{"compound": "IrAl", "space_group": "Pm-3m", "system": "anti-site disordering, direction-averaged, atomic motion neglected, long-range order 0.75, ordered limit 1, random limit 0", "method": "PBEsol + Kubo-Greenwood", "remark": "not checked against measurements; spin-orbit coupling, which is left out, would probably raise it; a cell changed shape, which a film might not allow", "residual resistivity ρ0 [μΩ·cm]": 217}
{"compound": "anatase TiO2 with 3 Ge for Ti in 8 formula units", "system": "one quasi-random cell, stress-free, space group P2", "method": "r2SCAN+rVV10", "remark": "not checked against measurements", "average length of the bonds to germanium [Å]": 1.893, "shortest Ge–X bond (X = any bonded atom) [Å]": 1.877, "effective number of nearest neighbors around Ge": 6, "max. Ge displacement from ideal site [Å]": 0.05, "average length of the bonds to titanium [Å]": 1.943, "shortest Ti–X bond (X = any bonded atom) [Å]": 1.910}
{"compound": "unsupported 8-cation-layer (011) slab cleaved from ferroelectric o-HfO2 (Pca21)", "system": "c-axis polarization, 37 Å² cell, 3 H2O added to each surface, 1 H⁺ relocated from the positively poled to the negatively poled surface", "method": "r2SCAN on r2SCAN+rVV10 geometries", "remark": "not checked against measurements", "γ_surf (mean of both faces, relative to the crystal and free H2O at 0 K) [J m-2]": -0.16, "excess energy over the bulk monoclinic (P21/c) polymorph and free H2O molecules at 0 K [meV per cation]": 15.0, "parent-crystal ΔE vs. bulk monoclinic (P21/c) [meV per cation]": 61.7}
{"compound": "amorphous In-Zn oxide (In:Zn = 1:5)", "system": "Zn atom (bonded to 3 O; to 4 O without the defect; 1.95 Å from the defect) at an O vacancy (charge 0; the missing O was bonded to 4 Zn; nearest metals Zn at 1.5 Å, Zn at 1.8 Å, Zn at 2.0 Å, Zn at 2.4 Å and Zn at 3.2 Å)", "method": "HSE06 on r2SCAN geometries", "remark": "such values missed their lab check; a learned potential made the glass; the sign means little, as η is near 1", "nuclear quadrupole coupling constant C_Q of ⁶⁷Zn [MHz]": -17.6}
{"compound": "aqueous conversion of [In(C2H3O3)(H2O)4]²⁺ (octahedral, singlet, ligand bound by 1 alcohol OH and 1 carboxyl O, protonated at coordinated alcohol O) to [In(C2H3O3)(H2O)6]²⁺ (dodecahedral, singlet, ligand bound by 1 alcohol OH and 1 carboxyl O, protonated at coordinated alcohol O)", "system": "balanced by liquid water; ligand, in any protonation state: glycolate", "method": "PBE0-D3(BJ)/SMD//B3LYP-D4 with no outer waters", "remark": "not checked against measurements", "change in standard Gibbs free energy at 25 °C [kJ mol⁻¹]": 32.5}
{"compound": "the gas-phase dissociative electron attachment e⁻ + RhH(PF3)4 → Rh(PF3)4 + H⁻", "method": "r2SCAN-D4//ωB97X-D3(BJ)", "remark": "not checked against measurements", "thermodynamic threshold energy at 0 K [eV]": 2.44}
{"compound": "gas-phase DEA reaction GeClI3 + e⁻ → GeClI2⁻ + I", "method": "ωB97M-V//ωB97X-D3(BJ)", "remark": "not checked against measurements", "thermodynamic threshold energy at 0 K [eV]": -1.57}
{"compound": "SiO2 on Si0.75Ge0.25(001) strained to Si", "system": "Si dangling bond (backed by two Si and one Ge, a centre of the Pb family) near the interface, 0.9 Å into the Si0.75Ge0.25 from interface 1, total charge 0, reaction: Si-H → bare Si + H in a nearby bond", "method": "HISS + transition-state theory with a kT/h prefactor", "remark": "one path at one site in one model; more than one step, with one saddle converged; the same calculation in HSE06 missed its lab check", "lg(kf/s⁻¹), ZPE-corrected, at 125 °C": -22.4, "lg(kf/s⁻¹), ZPE-corrected, at 400 °C": -7.7}
{"compound": "bond scission in MoO2(HCl)(NH2)Cl* to give MoO2(NH2)Cl* and HCl* on a β-Mo2N(001) slab terminated by Mo and N atoms", "method": "rev-vdW-DF2", "remark": "this method puts whole depositions too far uphill", "reaction energy relative to isolated adsorbed species, without coadsorbate interactions [eV]": -0.13}
{"compound": "amorphous InGaZnO4 with a low mass density of 5.24 g cm⁻³", "system": "Zn atom (neighbours O at 1.88 and 2.19 Å; H at 1.68 Å; nearest metal Ga at 2.54 Å; 1.68 Å from the defect) at an O vacancy holding one H (charge 0; as H on metal; the missing O was bonded to 1 In and 2 Zn; nearest metals Zn at 1.9 Å, In at 2.4 Å, Zn at 2.9 Å, Ga at 3.1 Å and Ga at 3.4 Å)", "method": "HSE06 on r2SCAN geometries", "remark": "not checked against measurements; a learned potential made the glass; the structure isn't a minimum in HSE06; the isotropic part lacks core polarization; this form is never the stable one in HSE06", "Fermi contact term a_iso for ⁶⁷Zn [MHz]": 342, "smallest-magnitude ⁶⁷Zn A-tensor principal component [MHz]": 326, "intermediate-magnitude ⁶⁷Zn A-tensor principal component [MHz]": 329, "largest-magnitude principal value of the ⁶⁷Zn hyperfine tensor [MHz]": 370}
{"compound": "amorphous In-Ga mixed oxide with a molar In-to-Ga ratio of 1:2", "system": "O atom (bonded to 1 In and 2 Ga; 2.83 Å from the defect) at an O vacancy holding two H (charge 0; as two H on metals; the missing O was bonded to 1 In and 2 Ga; nearest metals Ga at 1.9 Å, In at 2.4 Å, In at 3.1 Å, Ga at 3.3 Å and Ga at 3.4 Å)", "method": "r2SCAN meta-GGA", "remark": "such values missed their lab check; a learned potential made the glass; includes a lasting rearrangement of the glass", "¹⁷O quadrupole coupling constant (C_Q) [MHz]": 6.05, "ηQ": 0.17}
{"compound": "Ba-doped SrTiO3 perovskite (2 Ba replacing Sr per 8 f.u.)", "system": "unstressed Cm phase, single quasi-random configuration, pseudocubic frame with a ≤ b ≤ c", "method": "r2SCAN+rVV10", "remark": "not checked against measurements", "cell length a [Å]": 3.915, "lattice constant b [Å]": 3.928, "lattice constant c [Å]": 3.928, "V/Z [Å^3]": 60.40, "average inter-octahedral bond angle at the shared anions [deg]": 175.5, "maximum lattice angle deviation from 90° [deg]": 0.1}
{"compound": "clean (101) facet of anatase-phase TiO2", "system": "ordered monolayer of the alcohol C12H26O (R-OH → RO* + H*, R = dodecyl, H* on a surface anion), packing density 3.45 molecules/nm², 2 per supercell", "method": "rev-vdW-DF2", "remark": "not checked against measurements; protons moved, so the layer isn't quite the equation's product", "ΔE_rxn per molecule (vs uncoated surface + gas, negative if favourable) [eV]": -1.87, "SAM formation energy per area vs the unfunctionalized surface and gas-phase precursor (favorable when negative) [eV/nm²]": -6.5}
{"compound": "surface reaction OBO_ads → BO_ads + O_ads on single-crystal Mo(110)", "method": "harmonic transition-state theory on optB88-vdW//rev-vdW-DF2", "remark": "the same calculation in rev-vdW-DF2 missed its lab check on barriers", "log10 kf(200 °C) in s⁻¹": 6.9, "log10 kf(300 °C) in s⁻¹": 7.9, "log10 kf(400 °C) in s⁻¹": 8.7, "log10 of the reverse rate constant in s⁻¹ at 300 °C, per site at unit coverages": 3.0}
{"compound": "one Mo atom on free-standing pristine monolayer 1T-ZrS2", "system": "where it lands, in a periodic sheet of 48 atoms", "method": "HSE06+rVV10 on r2SCAN+rVV10 geometries", "top filled electronic level, measured from the vacuum level on the side where the atom sits [eV]": -6.20, "energy of the lowest unoccupied state referenced to the atom-side vacuum level [eV]": -4.57}
{"compound": "cyclo[C(CH2CH3)(SiCl3)CHCHCHCH] on Ni-terminated δ-Ni2Si(100) (axes b < a < c)", "method": "rev-vdW-DF2", "remark": "this method missed its lab check on binding energies", "adsorption free energy in the harmonic approximation at 200 °C and 10 Pa [eV]": -0.51, "adsorption free energy in the harmonic approximation at 300 °C and 10 Pa [eV]": -0.20, "adsorption free energy in the harmonic approximation at 400 °C and 10 Pa [eV]": 0.11}
{"compound": "3C-SiC", "system": "Mn at an interstitial site (Mn_i), using elemental reference phases for the atomic chemical potentials", "method": "HSE06 hybrid DFT", "remark": "a lower state may be missing; a hybrid suits this metal reservoir poorly; not checked against measurements", "formation energy (EF = Eg/2) [eV]": 4.34, "q minimizing the formation energy E_f(q) at EF = Eg/2 above the VBM [e]": 2, "E_form at the VBM (q = +2) [eV]": 2.11, "E_form at the VBM (q = +1) [eV]": 3.54}
{"compound": "bare Si(100) p(2×2) surface with tilted dimers", "system": "C atom (in C2H5O; bonded to 2 H, O and C) of reacted Si(OEt)4 (split into C6H15O3Si (on Si) and C2H5O (on Si)), θ = 0.85 nm⁻²", "method": "HSE06 ΔSCF on r2SCAN+rVV10 geometries", "remark": "not checked against measurements; other products may be lower", "core-level C 1s binding-energy shift (relative to C bonded to 2 H, O and C in gaseous Si(OEt)4) [eV]": -0.43}
{"compound": "Al3Ni", "space_group": "Pnma", "system": "Cl substituting for Ni in an off-center position", "method": "r2SCAN meta-GGA", "remark": "not checked against measurements", "formation energy above that of the most favorable Cl site, at the Al-rich extreme where the formation energy of a native defect falls to zero [eV]": 0.00, "formation energy above that of the most favorable Cl site, at the Ni-rich extreme where the formation energy of a native defect falls to zero [eV]": 1.93, "E_f − E_f,min for Cl sites at mid-range chemical potentials [eV]": 0.63}
{"compound": "an O vacancy near the interface of GeO2 on Ge(001)", "system": "0.8 Å into the Ge from interface 2, at a site bonded to 2 Ge, Fermi level at the VBM of Ge, against O2 molecules", "method": "r2SCAN meta-GGA", "remark": "one site in one model; not checked against measurements", "E_f (q = 0) [eV]": 3.17}
{"compound": "amorphous oxide with a metal composition of In:Ga:Zn = 1:1:4", "system": "O atom (bonded to 2 Ga and 1 Zn; 3.98 Å from the defect) at interstitial H (charge +1; as a hydroxyl; nearest metals Zn at 2.3 Å, Ga at 2.4 Å, Ga at 2.7 Å, Zn at 2.8 Å and Zn at 3.2 Å)", "method": "HSE06 on r2SCAN geometries", "remark": "such values missed their lab check; a learned potential made the glass; includes a lasting rearrangement of the glass", "¹⁷O quadrupole coupling constant (C_Q) [MHz]": 5.12}
{"compound": "hydroxylated α-cristobalite SiO2(101) (single silanols, 4.9 OH/nm²)", "system": "O atom (bonded to V; accepting an H bond from O) of intact adsorbed VOCl3, θ = 0.61 nm⁻²", "method": "PBEsol ΔSCF on r2SCAN+rVV10 geometries", "remark": "not checked against measurements", "O 1s binding energy shift relative to O bonded to V in gas-phase VOCl3 [eV]": -0.94}
{"compound": "a single Mo adatom on Ta(110) with Ir in a quarter of its top layer", "method": "transition-state theory on r2SCAN+rVV10", "remark": "not checked against measurements; the added element's arrangement is assumed", "surface-diffusion hop rate per path, lowest-barrier direction, 25 °C [s⁻¹]": 3.6e-14, "surface-diffusion hop rate per path, lowest-barrier direction, 100 °C [s⁻¹]": 6.9e-09, "surface-diffusion hop rate per path, lowest-barrier direction, 250 °C [s⁻¹]": 0.0073, "surface-diffusion hop rate per path, lowest-barrier direction, 400 °C [s⁻¹]": 16}
{"compound": "ScHCl2* + H* -> ScCl2* + H2* on Al/Sc-terminated Al3Sc (111)", "method": "rev-vdW-DF2", "remark": "the saddle is only one stage's, and another may be higher; DFT didn't follow the whole path", "dTS(Sc-H), breaking bond [Å]": 2.05, "H–H distance of the newly forming bond in the transition structure [Å]": 1.05, "abs(ν_imag) at the TS, rigid slab [cm^-1]": 630, "Bader charge on the adsorbate in the transition state (net) [e]": -0.73, "ZPE correction to the forward barrier [eV]": -0.04}
{"compound": "bare W(110) versus amorphous Si3N4 with 4.3 NH2 and 4.3 NH per nm²", "system": "initial uptake of MoCl5 after the inhibitor 1-hexyne (100 Pa; a layer with a one-molecule gap in each cell wherever it stays), precursor at 10 Pa", "method": "transition-state theory on rev-vdW-DF2//r2SCAN+rVV10 (no better than guessing on published processes)", "remark": "this method missed its lab check on sticking probabilities; first steps on ideal surfaces, not a film's selectivity; one patch of a glass that a learned potential made; the limits are for a further step that takes 1 s or no time; the slab has a lower form; this approach missed its lab check on selectivity; uptake on Si3N4 may be too high; uptake on W(110) is rough", "lower limit of log_10[R_uptake(W(110))/R_uptake(Si3N4)] at 250 °C": -10.0, "lower limit of log_10[R_uptake(W(110))/R_uptake(Si3N4)] at 400 °C": -11.3, "lower limit of log_10[R_uptake(W(110))/R_uptake(Si3N4)] at 550 °C": -12.5, "orders of magnitude by which uptake on W(110) is faster than on Si3N4 at 250 °C, upper limit": -1.8, "orders of magnitude by which uptake on W(110) is faster than on Si3N4 at 400 °C, upper limit": -2.0, "orders of magnitude by which uptake on W(110) is faster than on Si3N4 at 550 °C, upper limit": -1.5}
{"compound": "2-atom tungsten cluster supported on fluorinated α-Al2O3(0001) at a bridging fluorine coverage of 15.3 nm⁻²", "system": "unreacted with the surface", "method": "r2SCAN+rVV10", "remark": "this method missed its lab check; the flat form isn't level", "energy of the heaped or upright form less the flat-lying form [eV]": 0.00}
{"compound": "isolated Cu adatom on Cu(100) with in-surface Zn at a concentration of 1/4 ML", "method": "transition-state theory on PBEsol with r2SCAN+rVV10's prefactor", "remark": "not checked against measurements; the added element's arrangement is assumed", "surface-diffusion hop rate per path, lowest-barrier direction, 25 °C [s⁻¹]": 150, "surface-diffusion hop rate per path, lowest-barrier direction, 100 °C [s⁻¹]": 18000, "surface-diffusion hop rate per path, lowest-barrier direction, 250 °C [s⁻¹]": 4.3e+06, "surface-diffusion hop rate per path, lowest-barrier direction, 400 °C [s⁻¹]": 9e+07}
{"compound": "Ge (Fd-3m) with Si on 1.56% of the Ge sites (6.8×10²⁰ cm⁻³)", "system": "periodic array of neutral dopants, at the undoped r2SCAN lattice", "method": "r2SCAN meta-GGA", "remark": "not checked against measurements", "computed change in Eg due only to the lattice strain from the dopants [eV]": 0.007}
{"compound": "amorphous In-Ga-Zn oxide (In:Ga:Zn = 1:4:1)", "system": "O atom (bonded to 3 Ga and 1 Zn; 3.07 Å from the defect) at interstitial H (charge -1; as a hydroxyl; nearest metals Ga at 2.4 Å, Zn at 2.5 Å, Zn at 2.5 Å, Ga at 2.8 Å and In at 3.0 Å)", "method": "LAK on r2SCAN geometries", "remark": "such values missed their lab check; a learned potential made the glass; it may ionize in a larger cell; metals trap two of the electrons, and in HSE06 such forms are almost never as stable as charge +1", "¹⁷O quadrupole coupling constant (C_Q) [MHz]": 3.11}
{"compound": "wurtzite AlN with Ca on 16.7% of the cation sites and Hf on 16.7% of the cation sites", "system": "(0001) film at +3% biaxial strain, one quasi-random Al32Ca8Hf8N48 cell, single domain", "method": "DFT (PBEsol)", "remark": "not checked against measurements", "stiffness coefficient C11 [GPa]": 235, "stiffness coefficient C12 [GPa]": 111, "stiffness coefficient C13 [GPa]": 107, "stiffness coefficient C33 [GPa]": 149, "stiffness coefficient C44 [GPa]": 94}
{"compound": "RhSi", "space_group": "Pnma", "system": "stoichiometric compound", "method": "r2SCAN + transition-state theory with r2SCAN vibrations", "remark": "this method missed its lab check on diffusion in compounds; a lower path may exist", "Ea of the formula-unit net-transport diffusivity (not tracer) at 300 °C, ∥ c [eV]": 5.30, "common logarithm of the c-axis net-transport diffusivity (not the tracer value) of whole formula units in cm²/s at 100 °C": -68.5, "common logarithm of the c-axis net-transport diffusivity (not the tracer value) of whole formula units in cm²/s at 300 °C": -43.5, "common logarithm of the c-axis net-transport diffusivity (not the tracer value) of whole formula units in cm²/s at 400 °C": -36.6, "c-axis Arrhenius prefactor of the net-transport diffusivity of formula units, non-tracer [cm²/s]": 1000, "pressure-derived activation volume Va of the formula-unit mass-transport diffusivity (non-tracer), along [001] [atomic volumes]": 0.66}
{"compound": "La_Zr–V_O complex at the 180° (100) domain wall in orthorhombic Pca2_1 ZrO2", "system": "with the tetragonal pattern reversed and the polar layers in register, charge +1, defect at (0, 0, 0) and (0.25, -0.25, -0.25) of the non-polar parent's cell, 3-fold O site, one defect per 51 Å² of wall", "method": "LDA on r2SCAN+rVV10 geometries", "remark": "not checked against measurements; the wall slides freely from some places; the wall is held partway through a step, so it depends on the defects' spacing; uncorrected for its images' field, which can attract the wall", "domain-wall binding energy of the defect (positive = bound) [eV]": 0.788}